Calculated properties

HSE06 hybrid DFT run on AuNiTe (P4/nmm) finished: atomic volume = 18.3 A^3/atom